MS1 gives CaRh2O6 (P-31m, No. 162) (remark: doubtful) a volume of 13 Å³/atom. TPSSh predicts that zincblende CdO (under 6 GPa) has a calculated band gap of 0.5 eV. When CdO (Fm-3m) at ambient pressure is measured, the optical gap is 2.1 eV (mostly optical data, may exceed electronic gap). PBEsol gives MgScTi (I4mm, No. 107) a resistivity times mean free path, ρλ (mean over directions) of 21.27 10⁻¹⁶ Ω m², a resistivity times mean free path, ρλ (in the basal plane) of 17.53 10⁻¹⁶ Ω m², a resistivity times mean free path, ρλ (along c) of 37.16 10⁻¹⁶ Ω m², a Poisson's ratio (Hill average) of 0.245, a longitudinal speed of sound in a polycrystal of 6.019 km/s and a transverse speed of sound in a polycrystal of 3.496 km/s. PET-OMat-S (machine-learned potential) predicts that Lu2TiNbGe2 (P-4m2, No. 115) (remark: without LO-TO splitting) has a top optical phonon of 275 cm-1.